First-principles data

1. anatase TiO2 (I41/amd), Sn on Ti's site, charge +1, spin 1/2, about C2v symmetry, nucleus: O with 2 Ti at 2.13 Å and 1 Sn at 2.19 Å, with the most spin: r2SCAN on HSE06 geometries (remark: in a test radical the isotropic part was over 25% off the all-electron value) ¹⁷O A_iso -94.1 MHz, anisotropic ¹⁷O hyperfine coupling constant b (A∥ = a + 2b) -118 MHz
2. amorphous Si3N4 with 4.3 NH2 and 4.3 NH per nm², reaction N-H* + HfCp(OMe)3 → N-Hf(C5H5)(OMe)2* + MeOH (HfCp(OMe)3 = (cyclopentadienyl)trimethoxohafnium) at a full inhibitor layer of acetylacetone (enol) (bound by Hacac + NH2* → C5H7O2* + NH3; 3.4 per nm²), less one molecule per cell,, 1.16 nm² cell, gas at 10 Pa: transition-state theory on HSE06-D3(BJ)//r2SCAN+rVV10 (remark: not checked against measurements; its edge-sharing tetrahedra may be unusually reactive; one patch of a glass that a learned potential made; the slab has a lower form; with estimated vibrations) log10 of the net rate per site in s⁻¹ at 150 °C, for this reaction in the absence of competing ones -19.2, log10 of the net rate per site in s⁻¹ at 250 °C, for this reaction in the absence of competing ones -16.7, log10 of the net rate per site in s⁻¹ at 350 °C, for this reaction in the absence of competing ones -15.0
3. orthorhombic-phase Hf₀.₅Zr₀.₅O₂ layer contacted on both sides by tungsten (001), Hf atom (bonded to 6 O at 2.07 to 2.25 Å; 2.6 Å into the orthorhombic Hf0.5Zr0.5O2 from the electrode's outer plane that the polarization points towards) in a stack: r2SCAN meta-GGA (remark: one small model of the interface) ground-state Bader charge of Hf 2.40 e, change in the atom's electron count on creating its core hole, for bands within about 1 eV of the Fermi level 0.55
4. Si (Fd-3m) with Bi on 1.85% of the Si sites (9.2×10²⁰ cm⁻³), periodic array of neutral dopants, at the undoped r2SCAN lattice, no spin-orbit coupling: r2SCAN meta-GGA (remark: the same calculation in HSE06 missed its lab check) Fermi level position above the VBM 0.978 eV, optical m* for n-type carriers 0.367 m₀, bare plasma energy 1.86 eV
5. hydroxylated α-Al2O3(0001), with 15.3 bridging OH per nm², reaction O-H* + Si2Cl6 → O-Si(SiCl3)Cl2* + HCl (first ligand exchange; SiCl3 = trichlorosilyl), 1.37 nm² cell: transition-state theory on rev-vdW-DF2//r2SCAN+rVV10 (remark: r2SCAN+rVV10 missed its lab check on barriers) log10(rate/s⁻¹) per free site from the gas at 1 Torr, 100 °C -3.6, log10(rate/s⁻¹) per free site from the gas at 1 Torr, 200 °C -2.8, log10(rate/s⁻¹) per free site from the gas at 1 Torr, 300 °C -2.3, log10(rate/s⁻¹) per free site from the gas at 1 Torr, 400 °C -1.9
6. gaseous AsClBr, name: bromochloroarsenic: binary-encounter-Bethe (BEB) theory on Hartree-Fock orbitals with an ωB97M-V threshold (remark: not checked against measurements) 10 eV total electron ionisation (EI) cross-section 0.176 Å², 12 eV total electron ionisation (EI) cross-section 0.553 Å², 15 eV total electron ionisation (EI) cross-section 2.10 Å², 20 eV total electron ionisation (EI) cross-section 4.88 Å², 30 eV total electron ionisation (EI) cross-section 8.22 Å², 50 eV total electron ionisation (EI) cross-section 10.5 Å²
7. amorphous In-Ga-Zn-O (In:Ga:Zn = 2:1:1), In atom (bonded to 5 O; 2.58 Å from the defect) at an O vacancy holding two H (charge +2; as one H on metal and a hydroxyl; the missing O was bonded to 4 In; nearest metals In at 2.0 Å, In at 2.3 Å, In at 2.4 Å, In at 2.7 Å and In at 3.6 Å): LAK on r2SCAN geometries (remark: such values missed their lab check, which had only other elements; a learned potential made the glass) ¹¹⁵In quadrupolar coupling constant C_Q 75 MHz
8. missing O atom near the interface of amorphous Al₂O₃ with amorphous In₃GaZn₂O₈, 6.7 Å into the amorphous In3GaZn2O8 from interface 2, total charge +2, reaction: H in the O vacancy + H on a nearby anion → the vacancy + H2: r2SCAN meta-GGA (remark: one path at one site in one model; the end differs between HSE06 and r2SCAN; only H's modes are counted; not checked against measurements) zero-point vibrational energy (ZPVE) correction to the forward barrier height, with H -0.110 eV, zero-point energy correction to the forward activation energy, with deuterium -0.078 eV, zero-point shift of the backward barrier, protium -0.092 eV, ΔZPE‡_rev (D) -0.065 eV, ΔZPE of reaction for H -0.018 eV, ZPE correction to ΔE_rxn with D in place of H -0.013 eV
9. two-atom system of uncharged Ca and Cu in free space, lowest electronic state found, head-on collision, vs. center-of-mass energy: scalar-relativistic LDA (remark: not checked against measurements) internuclear separation at closest approach for E = 1 eV 1.738 Å, internuclear separation at closest approach for E = 3 eV 1.614 Å, internuclear separation at closest approach for E = 10 eV 1.401 Å, internuclear separation at closest approach for E = 30 eV 1.180 Å, internuclear separation at closest approach for E = 100 eV 0.924 Å, internuclear separation at closest approach for E = 300 eV 0.705 Å
10. polar Pca2₁ phase of Hf₀.₅Zr₀.₅O₂ with 6.25 cat.% Ga and compensating vacancies on 1.56% of O sites, biaxially strained (0%) (001) film, single Hf₁₅Zr₁₅Ga₂O₆₃ SQS, coherent polarization reversal through the tetragonal structure: r2SCAN meta-GGA (remark: the same calculation in r2SCAN+rVV10 missed its lab check; real films switch at far lower fields) ideal coercive field from the steepest point of the switching energy profile, forward 12.8 MV/cm, backward intrinsic coercive field (maximum-slope estimate from the switching path) 5.1 MV/cm
11. precursor complex in the gas-phase ligand metathesis of Rh(CH₂CHCH₂)₃ with AlCl₃ giving Rh(CH₂CHCH₂)₂Cl and Al(CH₂CHCH₂)Cl₂, spin-zero state: ωB97X-D3(BJ) distance between the Rh and C atoms whose bond is broken in the reaction 2.13 Å, Rh–C Mayer BO (bond cleaved in the reaction) 1.42, distance between the Al and Cl atoms whose bond is broken in the reaction 2.12 Å, Al–Cl Mayer BO (bond cleaved in the reaction) 1.11, Rh–Cl distance (bond formed in the reaction) 4.98 Å, Mayer bond order of the Rh–Cl bond formed in the reaction 0.00
12. trimethylsilylated α-cristobalite SiO₂(101) (2.4 OSiMe3/nm², 2.4 OH/nm²), surface Si atom (bonded to O and 2 C, and to C of the adsorbate; 1.4 Å below the adsorbate-free surface's top heavy atom) beside reacted 3-hexyne (turned into C7H13 (with CH3 from the slab, on Si)), surface concentration Γ = 0.61 nm⁻²: PBEsol ΔSCF on r2SCAN+rVV10 geometries (remark: its lab check passed, but had no case like this; one of several forms of this termination; other products may be lower) Si 2p3/2 core-electron binding energy (CEBE) from the adsorbate-free substrate's vacuum level on a scale anchored to one measured line 105.35 eV, Si 2p3/2 binding energy shift relative to the substrate peak -2.23 eV
13. low-density non-crystalline InGaZnO₄ (mass density 4.75 g/cm³), O atom (bonded to 1 In, 1 Ga and 1 Zn; 3.27 Å from the defect) at an O vacancy holding one H (charge -1; as H on metal; the missing O was bonded to 1 Ga and 3 Zn; nearest metals Ga at 1.7 Å, Zn at 1.8 Å, Zn at 2.1 Å, Ga at 3.7 Å and In at 3.7 Å): r2SCAN meta-GGA (remark: not checked against measurements; a learned potential made the glass; it may ionize in a larger cell; metals trap two of the electrons, and in HSE06 such forms are almost never as stable as charge +1; without the cell's charged background, about 0.2 eV higher per unit of positive charge; with the core hole its sign may differ) initial-state chemical shift of the O 1s binding energy from its mean in the defect-free film -0.42 eV, initial-state ΔBE(O 1s) vs. the same atom without the defect -0.33 eV
14. shorted capacitor of monoclinic (P21/c) Hf0.5Zr0.5O2 (001) between Si-ended CoSi2(001) electrodes, 8 cation planes thick, ordered alloy, clamped to the polar phase's lattice, twofold axis a along the polar phase's long axis, fluorite-type CoSi2 strained to fit the film, abrupt single-domain model: RPBE on r2SCAN+rVV10 geometries (remark: the same calculation in HSE06 missed its lab check; the electrode is strained by up to 5.1%) average electron Schottky barrier of the top and bottom interfaces 0.67 eV, EF − E_VBM (mean of both interfaces) 3.27 eV
15. single Mo atom on free-standing monolayer 1H-WSe₂ with one Se of the top layer substituted by O: RPBE on r2SCAN+rVV10 geometries (remark: not checked against measurements; assumes that the spin changes freely; a lower state that displaces an atom of the sheet isn't counted) through-sheet diffusion barrier from the deepest site 1.58 eV
16. amorphous In-Ga-Zn-O (In:Ga:Zn = 1:3:6), Zn atom (neighbours O at 2.00, 2.02, 2.03, 2.10 and 2.29 Å; H at 1.79 Å; nearest metal Ga at 2.87 Å; 1.79 Å from the defect) at interstitial H (charge 0; as H on metal; nearest metals Zn at 1.8 Å, Ga at 2.8 Å, Zn at 2.9 Å, Zn at 3.0 Å and Zn at 3.2 Å): LAK on r2SCAN geometries (remark: a learned potential made the glass; the structure isn't a minimum in HSE06; this form is never the stable one in HSE06) s-channel spin population in the atom's projector augmented-wave sphere -0.005 electrons, atomic p spin population (PAW sphere) 0.014 electrons, local d spin magnetization in the PAW sphere 0.075 electrons
17. rutile TiO2 with 1 Ge for Ti in 8 formula units, (110) film clamped to the lattice of SnO2, space group P1: r2SCAN+rVV10 (remark: not checked against measurements; for one orientation of the dopants) average bond length dav of Ti 1.938 Å, d_min of Ti bonds 1.755 Å, effective CN of Ti atoms 4.8, maximum Ti displacement from the ideal position 0.37 Å, average bond length dav of Ge 1.954 Å, d_min of Ge bonds 1.919 Å
18. bare Co(0001), surface Co atom (bonded to 9 Co, and to C and O of the adsorbate; 0.1 Å above the adsorbate-free surface's top heavy atom) beside intact adsorbed MeCHO, coverage 1.19 per nm²: PBEsol ΔSCF on r2SCAN+rVV10 geometries (remark: its calibration, in a metal, may not carry over; about the mean of a spin-split line) Co 2p3/2 binding energy (referenced to the Fermi level, calibrated to one measured line) 778.32 eV
19. W(110)/a-HfO₂/W(110) stack with 6.2 extra O atoms per nm², model's 2 Hf atoms bonded to six O and one W in the amorphous HfO2 in a stack: PBEsol on r2SCAN geometries (remark: atoms' shifts narrowly missed their lab check; one small model of the interface; the stack has a lower, rebuilt form; the shift's zero is unsure by a few tenths of an eV; the frozen core made Hf's shifts 21% too large in test molecules) Hf 4f ΔBE (initial state, mean) vs. the a-HfO₂ average at 3–5.5 Å from the metal 0.03 eV, Hf 4f ΔBE (initial state, min) vs. the a-HfO₂ average at 3–5.5 Å from the metal -0.17 eV, highest Hf 4f binding energy shift in the initial-state approximation, relative to the average binding energy in amorphous HfO₂ at 3–5.5 Å from the metal 0.22 eV
20. Cl substituting for Mo at the coincidence interface of tetragonal MoSi2(110) with β-Si3N4(0001), 1 solute per 0.53 nm², 3:1 surface unit cell match, twist angle 29.9°, Si₃N₄ strain 3.1% and 2.8%: r2SCAN meta-GGA (remark: not checked against measurements; an idealized interface, with no sites tried inside the Si3N4; the fracture surfaces are metastable) EFS^seg, bulk MoSi₂ substitutional site to MoSi₂ fracture surface (negative if bound) -6.89 eV
21. Langmuir–Hinshelwood step Al(CH₃)₃Cl* + MoOCl₂* → Al(CH₃)₂Cl* + MoO(CH₃)Cl₂* on Mo(110): harmonic transition-state theory on optB88-vdW//rev-vdW-DF2 (remark: the same calculation in rev-vdW-DF2 missed its lab check on barriers; a pose with a barely broken bond is lower; close to its periodic image, so may depend on the cell's size; a lower path, on which other bonds change too, may exist; only an estimate, as no saddle converged) log10 of the forward rate constant in s⁻¹ at 200 °C, per site at unit coverages 6.6, log10 of the forward rate constant in s⁻¹ at 300 °C, per site at unit coverages 7.2, log10 of the forward rate constant in s⁻¹ at 400 °C, per site at unit coverages 7.7
22. a single Rh adatom at a B step (with a triangular microfacet), with Bi in every second site of its edge, of Rh(111): transition-state theory on RPBE with PBEsol's prefactor (remark: the same calculation in r2SCAN+rVV10 missed its lab check on barriers; the added element's arrangement is assumed) on-terrace surface-diffusion hopping rate per path at 25 °C 3.1e+09 s⁻¹, on-terrace surface-diffusion hopping rate per path at 100 °C 1.2e+10 s⁻¹, on-terrace surface-diffusion hopping rate per path at 250 °C 5.1e+10 s⁻¹
23. Ru2Si (Pnma), off-center O on Ru's site, the 4c Ru site whose nearest neighbor is Si at 2.44 Å: LAK + defect scattering theory (remark: not checked against measurements; another form has nearly the same energy) orientationally averaged specific residual resistivity (dilute limit) 55.7 μΩ cm per at.%
24. orthorhombic Sb₂Se₃, Si at the Sb position, at the 4c position, 5 × Se at ⟨d⟩ = 2.84 Å: HSE06 hybrid DFT nearest-neighbor Si-Se distance (charge state +1) 2.24 Å, displacement of Si from the lattice site in charge state +1 1.01 Å, nearest-neighbor Si-Se distance (charge state -1) 2.41 Å, displacement of Si from the lattice site in charge state -1 0.10 Å